Simulation summary

PBEsol, harmonic run on PrAlO3 in R-3c finished: softest optical mode frequency at q = 0 in GGA-PBEsol (negative if unstable) = 51 1/cm, GGA-PBEsol frequency of the top Gamma-point phonon excluding the LO shift = 753 1/cm, minimum phonon wavenumber over wave vectors that double the unit cell (DFT-PBEsol, negative when imaginary) = 80 1/cm, GGA-PBEsol frequency of the leading phonon instability (negative, 0 if absent) = 0 1/cm, upper edge of the PBEsol phonon spectrum = 754 1/cm, average phonon wavenumber in GGA-PBEsol = 377 1/cm